Computed values

La2Pd6Sn [#164], (10-11) slab, thickness t = 3.9 Å / mBEEF (remark: doubtful: it includes the strain energy of another functional's geometry) / surface energy per unit area 1.0 J/m^2